Calculated properties

HfNb7C2N6 in Pmm2, no. 25, (100) biaxial strain, ε∥ = -3.6%, ε⊥ = 0 by r2SCAN → mean NN distance 2.135 Å, minimum distance from Nb to its nearest neighbors 2.129 Å, longest center-to-vertex distance in the Nb coordination polyhedron 2.213 Å
SnGeSi4 in Imm2, +1.5% biaxial strain in the (001) plane, other dimensions held by PBEsol → mean NN distance 2.446 Å, minimum distance from Ge to its nearest neighbors 2.439 Å, longest center-to-vertex distance in the Ge coordination polyhedron 2.446 Å
cubic K3Bi, +2% [110] uniaxial strain, lateral dimensions fixed by r2SCAN → mean NN distance 3.725 Å, minimum distance from Bi to its nearest neighbors 3.722 Å, longest center-to-vertex distance in the Bi coordination polyhedron 3.782 Å
Ca3P2As4Cl4 in P3m1, no. 156, fixed Pb3P2As4Cl4 cell by rev-vdW-DF2 → mean NN distance 2.557 Å, avg. 1NN shell distance (Ca site) 3.062 Å
CuSnO2 in P4mm, no. 99, fixed CdSnO2 cell by PBE+D3(BJ) → mean NN distance 2.074 Å, mean distance between the copper site and the 4 closest atoms 2.004 Å
Hf3NbFe8 in P3m1, no. 156, +1.6% [0001] uniaxial strain, lateral dimensions fixed by PBE → mean NN distance 2.586 Å, minimum distance from Hf to its nearest neighbors 2.858 Å, longest center-to-vertex distance in the Hf coordination polyhedron 3.059 Å
Ti3S2Se4, sheet by PBEsol → mean NN distance 2.454 Å, distance between the outermost atomic planes 3.171 Å, lattice parameter a 3.424 Å, lattice parameter b 17.81 Å, mean distance between the titanium site and the 6 closest atoms 2.492 Å
Li2VNbO6 in R3, no. 146, fixed Li2TaNbO6 cell by PBE → mean NN distance 1.859 Å, mean distance between the vanadium site and the 6 closest atoms 1.960 Å
Hf2NbO6 in P-3m1, no. 164, (0001) biaxial strain, ε∥ = +3%, ε⊥ = 0 by r2SCAN → mean NN distance 2.197 Å, minimum distance from O to its nearest neighbors 2.186 Å, longest center-to-vertex distance in the O coordination polyhedron 2.577 Å
Ti2PtNiSi2 in P21/m, +1.12% shear strain between [100] and [010] by PBEsol → mean NN distance 2.397 Å, minimum distance from Pt to its nearest neighbors 2.421 Å, longest center-to-vertex distance in the Pt coordination polyhedron 2.943 Å
InTe, 2D form by PBEsol → mean NN distance 2.795 Å, distance between the outermost atomic planes 5.543 Å, lattice parameter a 4.268 Å, mean distance between the tellurium site and the 3 closest atoms 2.830 Å
brucite MgH2O2, +2.25% shear deformation between [0001] and [1-100] by PBE+D3(BJ) → mean NN distance 1.196 Å, minimum distance from Mg to its nearest neighbors 2.093 Å, longest center-to-vertex distance in the Mg coordination polyhedron 2.098 Å
ZrHfNbN3 in Imm2, no. 44, fixed ZrTiNbN3 cell by PBEsol → mean NN distance 2.176 Å, mean distance between the hafnium site and the 6 closest atoms 2.171 Å
TiMoCN in P3m1, no. 156, +1% [0001] uniaxial strain, lateral dimensions fixed by PBE → mean NN distance 2.161 Å, minimum distance from Mo to its nearest neighbors 2.177 Å, longest center-to-vertex distance in the Mo coordination polyhedron 2.251 Å
InGa5Te5Se, 2D form, biaxial in-plane strain ε = +2.25% by PBE → mean NN distance 2.617 Å, distance between the outermost atomic planes 5.332 Å, minimum distance from Te to its nearest neighbors 2.700 Å, longest center-to-vertex distance in the Te coordination polyhedron 2.873 Å
KNb4O5F in P4/mmm, +5.4% shear strain between [100] and [001] by r2SCAN → mean NN distance 2.158 Å, minimum distance from F to its nearest neighbors 2.197 Å, longest center-to-vertex distance in the F coordination polyhedron 2.197 Å
CuSn4 in I4/mmm, no. 139, fixed CuIn4 cell by PBE → mean NN distance 3.048 Å, avg. 1NN shell distance (Sn site) 3.240 Å
CoNiGe2 in Pmn21, no. 31, fixed CoNiSi2 cell by PBE → mean NN distance 2.271 Å, mean distance between the germanium site and the 8 closest atoms 2.419 Å
LaFe2AsN in Cmcm, +2% biaxial strain in the (100) plane, other dimensions held by PBEsol → mean NN distance 2.083 Å, minimum distance from As to its nearest neighbors 2.459 Å, longest center-to-vertex distance in the As coordination polyhedron 2.466 Å
Ni3AuCu2Sn2 in Pm, +2.4% biaxial strain in the (001) plane, other dimensions held by PBEsol → mean NN distance 2.608 Å, minimum distance from Cu to its nearest neighbors 2.524 Å, longest center-to-vertex distance in the Cu coordination polyhedron 2.961 Å
WMoN2 in Cc, -3% biaxial strain in the (001) plane, other dimensions held by r2SCAN → mean NN distance 2.125 Å, minimum distance from N to its nearest neighbors 2.116 Å, longest center-to-vertex distance in the N coordination polyhedron 2.198 Å
rhombohedral BaTiO3 in R3m, -1.5% uniaxial strain along [0001], other dimensions held by PBE → mean NN distance 2.061 Å, minimum distance from Ba to its nearest neighbors 2.787 Å, longest center-to-vertex distance in the Ba coordination polyhedron 2.938 Å
GaSe, 2D form by PBE → mean NN distance 2.489 Å, distance between the outermost atomic planes 4.837 Å, lattice parameter a 3.819 Å, mean distance between the selenium site and the 3 closest atoms 2.501 Å
CuZnPCl, sheet, on the lattice of MnZnPCl by PBE → mean NN distance 2.328 Å, distance between the outermost atomic planes 3.186 Å, mean distance between the copper site and the 4 closest atoms 2.401 Å